Simulation summary

* CN2VW2 [#8], +3% biaxial strain in the (010) plane: DFT (PBEsol) cell parameter a 7.616 Å, cell length b 2.801 Å, cell parameter along the c axis 5.791 Å, crystallographic density Dx 12.62 g/cm^3, ⟨dNN⟩ 2.157 Å, shortest C–neighbor distance in the first coordination shell 2.177 Å
* Ti-Al compound TiAl [#65]: WC D(E) averaged from about 0.2 eV below to about 0.2 eV above EF 0.923 states/eV per atom